The etch step (*Si)SiF3 + HF(g) + H2O(g) → *SiH + H2O(g) + SiF4(g) (HF breaking the last Si-Si back bond, with H2O as the proton's relay; once the site has reacted with 2 HF) on Si(111) terminated with one H per outermost Si atom (surface unit cell of 1.15 nm²) was studied in r2SCAN+rVV10 (remark: the product probably lies well above its usual form), where its product-state length of the new Si-H bond equals 1.51 Å.

β-Ga2O3 (C2/m) with W on 4.17% of the Ga sites (1.6×10²¹ cm⁻³) (periodic array of neutral dopants, site beside 6 O, at the undoped r2SCAN lattice, site symmetry m, no spin-orbit coupling) was studied in r2SCAN meta-GGA (remark: not checked against measurements; dopant states pin the Fermi level, so the carrier count is an estimate), where its magnetic moment per dopant atom equals 2.82 Bohr magnetons, its local magnetic moment of W equals 2.17 Bohr magnetons and its magnetic moment on the atoms neighboring W equals 0.11 Bohr magnetons.

Within ωB97M-V/C-PCM//B3LYP-D4 with no outer waters and a literature proton hydration energy, the reaction of [PtCl2(OH)2(H2O)2] with H⁺ and Cl⁻ in water to give [PtCl3(OH)(H2O)2] and H2O (remark: not checked against measurements, and ωB97M-V/SMD's mean absolute error on binding constants is 8.1 log units) is found to have a decadic logarithm of Keq at 25 °C of 6.1.

V_O in a-In-Zn-O (In:Zn = 1:5) (150-atom cell, configuration 4) was studied in r2SCAN meta-GGA (remark: a learned potential made the glass; not checked against measurements; the highest saddle's energy is only estimated), where its long-range Em from the lowest-energy site in the +2 charge state equals 1.14 eV.

LaAu2Si2 (No. 139) (r2SCAN-relaxed structure) was studied in LAK + Boltzmann transport with a constant mean free path (remark: the same calculation in r2SCAN missed its lab check), where its weak-field ordinary Hall coefficient at 295 K with the magnetic field along the a axis equals 4.29 ×10⁻¹⁰ m³/C, its low-field ordinary Hall coeff. (295 K, B ∥ c, n-type negative) equals 1.88 ×10⁻¹⁰ m³/C and its low-field ordinary Hall constant at 295 K, averaged over field directions (positive if hole-like) equals 3.49 ×10⁻¹⁰ m³/C.

The reaction Si-CH3 + HF → Si-F + CH4 of one molecule with one Si-CH3 bond in porous organosilicate glass (SiCOH) with two methyl groups to three Si (modelled as Si27C18O45H54) (at one 1.83 Å bond picked as typical, with the attacked Si bonded to 3 O and 1 C, and the leaving C to 3 H and 1 Si at angles of 110°, 110° and 112° to the bond) was studied in r2SCAN+rVV10 (remark: not checked against measurements; the glass is a bond-switching model), where its energy of the unreacted molecule adjacent to the bond vs. the isolated molecule and guest-free glass equals -0.44 eV.

Pd_{C} in 3C-SiC (No. 216) (charge state +2, free-carrier scattering neglected, defect concentration 1 × 10²⁰ cm⁻³) was studied in HSE06 (partly with r2SCAN force constants) + T-matrix and Boltzmann transport (remark: the same calculation in r2SCAN missed its lab check on dopants that give free carriers; the defect's scattering is probably a little low; from a small supercell, whose images affect the defect strongly), where its average phonon-defect scattering rate at 2 THz due to force-constant changes only equals 0.32 ns⁻¹, its average phonon-defect scattering rate at 3 THz due to force-constant changes only equals 4.3 ns⁻¹, its average phonon-defect scattering rate at 4 THz due to force-constant changes only equals 420 ns⁻¹, its average phonon-defect scattering rate at 6 THz due to force-constant changes only equals 29 ns⁻¹, its average phonon-defect scattering rate at 8 THz due to force-constant changes only equals 92 ns⁻¹ and its average phonon-defect scattering rate at 12 THz due to force-constant changes only equals 100 ns⁻¹.

Within scalar-relativistic Hartree-Fock, a free pair of neutral neon and sulfur atoms (collision treated classically, repulsive wall only, lowest state found, as a function of relative translational energy) (remark: not checked against measurements) is found to have a momentum-transport cross section for collisions at 100 eV of 2.23 Å², a momentum-transport cross section for collisions at 300 eV of 1.30 Å², a momentum-transport cross section for collisions at 1000 eV of 0.576 Å² and a momentum-transport cross section for collisions at 3000 eV of 0.228 Å².

the reaction cyclo[C(CHCH3)CHCHCHCH]* → cyclo[C(CHCH2)CHCHCHCH]* + H* on Rh(111) was studied in harmonic transition-state theory on optB88-vdW//rev-vdW-DF2 (remark: the same calculation in rev-vdW-DF2 missed its lab check on barriers), where its log10 of the forward rate constant in s⁻¹ at 200 °C equals 6.2, its log10 of the forward rate constant in s⁻¹ at 300 °C equals 7.4, its log10 of the forward rate constant in s⁻¹ at 400 °C equals 8.2, its log10 of the reverse reaction rate per site in s⁻¹ at unit coverages and 300 °C equals 6.4 and its log10 of the reactive uptake coefficient per gas-surface collision at T = 300 °C equals 0.0.

MoO2Br2 adsorbed on hydroxylated monoclinic ZrO2 (-111) surface with a bridging OH density of 4.5 nm⁻² (1.33 nm² surface unit cell) was studied in r2SCAN+rVV10 (remark: includes a rearrangement of the surface; the adsorbed molecule has a nearly broken bond), where its supercell dipole moment change due to adsorption, positive when the positive end points to the vacuum equals -0.52 e Å, its zero-point energy (ZPE) contribution to the adsorption energy equals 0.03 eV and its harmonic-limit adsorption entropy at 250 °C, 1 bar equals -195 J/(mol K).

Within ωB97X-D3(BJ), the transition state for gas-phase oxidative addition of H2 to CuCl to give CuH2Cl (on the triplet surface) is found to have a magnitude of the imaginary wavenumber of 1332 1/cm, an overall charge on the first reactant's atoms by Hirshfeld (stockholder) partitioning of 0.16 e and a total spin population on the atoms of the first reactant of 1.30.

Within RPBE on rescaled rev-vdW-DF2 geometries, the IrSi(011) slab with one W atom substituted at the Ir site 0.8 Å below its Si-terminated surface (b < a < c setting) (remark: the same calculation in rev-vdW-DF2 missed its lab check on pure metals) is found to have a W-for-Ir substitution energy vs. solid tungsten and iridium of 1.98 eV and an E_seg (vs. equivalent site 3.5 Å deep, negative when this site is preferred) of 0.30 eV.